DFT results

* Nb2CS2, sheet: r2SCAN lattice constant a 3.289 Å, height between the outermost atoms 5.612 Å